DFT results

crystal, space group, case, functional, remark, result
Sn2SSe, R-3m, -0.5% biaxial strain in the (11-20) plane, PBE, -, mean atomic volume 26.7 Å³/atom
CuNi2O3, C2/m, -, PBEsol, -, DOS near E_F (about ±0.4 eV) 0.460 states/eV per atom; spin polarisation near the Fermi level -9.87 %; maximum spin magnetic moment on a single atom 1.211 μ_B
La2MgSnO6 (lanthanum magnesium tin oxide), "P4/mmm, No. 123", -, MACE-MPA-0 (machine-learned potential), -, mean atomic volume 13.0 Å³/atom
ReMoO6 (rhenium molybdenum oxide), "Imma, No. 74", pressure: 4.5 GPa, rSCAN, -, DOS near E_F (about ±0.4 eV) 0.179 states/eV per atom
Hf3Al3C5 (hafnium aluminum carbide), "P63/mmc, No. 194", +1% biaxial strain parallel to (0001), revPBE, -, DOS near E_F (about ±0.4 eV) 0.085 states/eV per atom
HfSiC2, "P63mc, No. 186", -, SevenNet-l3i5 (machine-learned potential), without LO-TO splitting, highest-frequency Γ mode without LO–TO splitting 852 cm-1
ZrSnSe4 (zirconium tin selenide), -, "freestanding sheet, +0.5% uniaxial strain along the shortest lattice vector", WC, -, DOS near E_F (about ±0.2 eV) 0.205 states/eV per atom
double perovskite CaBa2TeO6, -, pressure: 3 GPa, PBE0@PBE, -, calculated smallest direct gap 6.157 eV